GeSeO in #144 by r²SCAN => energy relative to the composition-weighted average of GeO2 and GeSe2 in their P3121 forms 85.99 meV atom⁻¹